With r2SCAN+rVV10, we obtain for a rearranged form of fluorinated α-Al2O3(1-102), with terminal F and bridging F, after replacing 4.9 O per nm² by 2 F each (1.22 nm² cell) (remark: a rebuilt layer, which a real surface needn't reach) a highest occupied level of the slab's upper half (relative to vacuum) of -9.22 eV and a lowest unoccupied level of the slab's upper half (relative to vacuum) of -2.95 eV.